DFT results

| formula | space group | case | functional | remark | result |
|---|---|---|---|---|---|
| trigonal NaInTiF6 | P312 | - | DFT (PBEsol) | - | bulk modulus B 23 GPa |
| orthorhombic IrPdO4 | Cmmm | - | AM05 | - | density of states within about 0.2 eV of the Fermi energy 0.816 states/eV per atom; maximum site-projected spin moment 0.000 Bohr magnetons |
| NbPd4 | I4/m | -0.5% biaxial strain in the (001) plane | HSE06 hybrid DFT | without LO-TO splitting | ω_max(Γ) 205 cm⁻¹ |
| hexagonal Nb2PbC | P6_3/mmc | in the unit cell of Nb2GaC | PET-OMat-S (machine-learned potential) | without LO-TO splitting | ω_max(Γ) 696 cm⁻¹ |
| orthorhombic Ni5AuPd2 | Cmmm | - | DFT (PBEsol) | - | mixing enthalpy with respect to I4/mmm Ni3Pd and I4/mmm Au3Pd 53.40 meV atom⁻¹; Poisson's ratio (Voigt–Reuss–Hill average) 0.335; longitudinal acoustic velocity (polycrystalline average) 5.142 km s⁻¹; polycrystalline shear wave velocity 2.563 km s⁻¹; θD^el 369.8 K |
| monoclinic Cd3N2 | C2/m | - | DFT (PBEsol) | - | density of states within about 0.4 eV of the Fermi energy 0.089 states/eV per atom |
| rhombohedral Ga3AlP3N | R3m | - | r2SCAN meta-GGA | - | electron effective mass 0.17 m0 |
| orthorhombic La2Ni2O3N | Fmmm | - | r2SCAN+rVV10 | - | volume per atom 13.0 Å³ per atom |
| Nb2Si | I4/mcm | - | r2SCAN+SOC | - | volume per atom 16.3 Å³ per atom |
| monoclinic Zr2TaC2 | C2/c | - | MACE-MPA-0 (machine-learned potential) | - | bulk modulus B 186 GPa |
| CdHg2S2Se | Cmc21 | - | r2SCAN meta-GGA | doubtful: the gap is so narrow that the bands may be inverted | electron effective mass 0.04 m0 |
| Rh2CuV | Fm-3m | on the lattice of Rh2CuPb | r2SCAN meta-GGA | - | avg. NN distance rNN 2.711 Å; average of the 8 shortest interatomic distances from the V site 2.711 Å |